Mg<sub>2</sub>CdS<sub>3</sub> [Fdd2, #43], Sm<sub>Cd</sub>, defect formation energy minimized over growth conditions; r2SCAN with HSE06 band edges (remark: further charges may be stable); defect formation energy at the valence band maximum (q = +1): -1.14 eV; defect formation energy at the valence band maximum (q = -1): 6.04 eV
chalcopyrite silver gallium telluride, Te<sub>Ga</sub>, defect formation energy minimized over growth conditions; r2SCAN+rVV10 with HSE06 band edges; defect formation energy at the valence band maximum (q = +2): 1.72 eV; defect formation energy at the valence band maximum (q = +1): 1.14 eV; defect formation energy at the valence band maximum (q = 0): 1.57 eV; defect formation energy at the valence band maximum (q = -1): 2.23 eV; defect formation energy at the valence band maximum (q = -2): 3.59 eV; defect formation energy at the valence band maximum (q = -3): 5.09 eV
Cu2In2Se3S [C2], Sn on In's site, in the growth that favours it most; r2SCAN with HSE06 band edges (remark: further charges may be stable); defect formation energy at the valence band maximum (q = +1): -0.20 eV; defect formation energy at the valence band maximum (q = -1): 1.96 eV
Cs<sub>4</sub>Mg<sub>3</sub>H<sub>10</sub> [Cmce, #64], V<sub>Cs</sub>, Wyckoff position 8f (0, 0.05, 0.36), chemical potentials set by the host's decomposition products; r2SCAN with HSE06 band edges; defect formation energy at the valence band maximum (q = +1): 0.46 eV; defect formation energy at the valence band maximum (q = -1): 4.25 eV
Cu<sub>2</sub>HgIn<sub>2</sub>S<sub>5</sub> [Cm, #8], Nd<sub>Hg</sub>, defect formation energy minimized over growth conditions; r2SCAN with HSE06 band edges; defect formation energy at the valence band maximum (q = +1): 0.98 eV; defect formation energy at the valence band maximum (q = 0): 1.72 eV
Ge<sub>4</sub>Se<sub>9</sub> [Pca2<sub>1</sub>, #29], O<sub>Se</sub>, 4a site at x = 0.15, y = 0.3, z = 0.09, growth conditions giving the lowest defect formation energy; r2SCAN+rVV10 with HSE06 band edges (remark: further charges may be stable); defect formation energy at the valence band maximum (q = +2): 1.23 eV; defect formation energy at the valence band maximum (q = 0): 0.64 eV; defect formation energy at the valence band maximum (q = -2): 5.05 eV
Ba3Sb2S7 [C2/c], N on S's site, site 8f at 0.05 0.25 0.18, in the growth that favours it most; r2SCAN+rVV10 with HSE06 band edges; defect formation energy at the valence band maximum (q = +1): 2.19 eV; defect formation energy at the valence band maximum (q = 0): 3.07 eV; defect formation energy at the valence band maximum (q = -1): 4.93 eV
olivine-type Mg<sub>2</sub>SiS<sub>4</sub> [Pnma, #62], P<sub>Si</sub>, defect formation energy minimized over growth conditions; r2SCAN with HSE06 band edges; defect formation energy at the valence band maximum (q = +1): -1.24 eV; defect formation energy at the valence band maximum (q = 0): 1.68 eV; defect formation energy at the valence band maximum (q = -1): 3.97 eV; defect formation energy at the valence band maximum (q = -2): 7.81 eV; defect formation energy at the valence band maximum (q = -3): 11.38 eV
ordered Mg<sub>0.5</sub>Zn<sub>0.5</sub>Se [Pna2<sub>1</sub>, #33], Se<sub>Zn</sub>, defect formation energy minimized over growth conditions; r2SCAN+rVV10 with HSE06 band edges; defect formation energy at the valence band maximum (q = +2): 0.64 eV; defect formation energy at the valence band maximum (q = +1): 0.98 eV; defect formation energy at the valence band maximum (q = 0): 1.75 eV; defect formation energy at the valence band maximum (q = -1): 3.82 eV; defect formation energy at the valence band maximum (q = -2): 5.63 eV
Cu<sub>2</sub>InAlS<sub>4</sub> [I-42m, #121], Cu<sub>In</sub>, defect formation energy minimized over growth conditions; r2SCAN with HSE06 band edges; defect formation energy at the valence band maximum (q = 0): 0.91 eV; defect formation energy at the valence band maximum (q = -1): 1.14 eV; defect formation energy at the valence band maximum (q = -2): 2.64 eV
CuBSe<sub>2</sub> [Pna2<sub>1</sub>, #33], As<sub>Se</sub>, 4a site at x = 0.11, y = 0.14, z = 0.61, growth conditions giving the lowest defect formation energy; r2SCAN with HSE06 band edges; defect formation energy at the valence band maximum (q = 0): 1.44 eV; defect formation energy at the valence band maximum (q = -1): 1.59 eV
AgScS2 [P-3m1], F on S's site, in the growth that favours it most; r2SCAN with HSE06 band edges; defect formation energy at the valence band maximum (q = +1): 0.12 eV; defect formation energy at the valence band maximum (q = -1): 3.62 eV
SrCu<sub>2</sub>O<sub>4</sub> [I4<sub>1</sub>/a, #88], F<sub>O</sub>, at the chemical potentials of the host's decomposition phases; r2SCAN with HSE06 band edges; defect formation energy at the valence band maximum (q = +1): -0.38 eV; defect formation energy at the valence band maximum (q = 0): 1.17 eV; defect formation energy at the valence band maximum (q = -1): 4.02 eV
rhombohedral barium titanate [R3m, #160], O<sub>i</sub>, defect formation energy minimized over growth conditions; r2SCAN with HSE06 band edges (remark: further charges may be stable); defect formation energy at the valence band maximum (q = +1): 2.06 eV; defect formation energy at the valence band maximum (q = 0): 3.02 eV; defect formation energy at the valence band maximum (q = -1): 6.47 eV; defect formation energy at the valence band maximum (q = -2): 8.55 eV
MgHgCd2Se4 [I-42m], Li on Cd's site, in the growth that favours it most; r2SCAN+rVV10 with HSE06 band edges; defect formation energy at the valence band maximum (q = +1): 1.03 eV; defect formation energy at the valence band maximum (q = 0): 1.05 eV; defect formation energy at the valence band maximum (q = -1): 1.24 eV
Ba2TiS4 [P21/m], N on S's site, site 4f at -0.01 0.01 0.72, in the growth that favours it most; r2SCAN+rVV10 with HSE06 band edges; defect formation energy at the valence band maximum (q = +3): 2.56 eV; defect formation energy at the valence band maximum (q = +2): 1.96 eV; defect formation energy at the valence band maximum (q = +1): 2.17 eV; defect formation energy at the valence band maximum (q = 0): 3.33 eV; defect formation energy at the valence band maximum (q = -1): 4.22 eV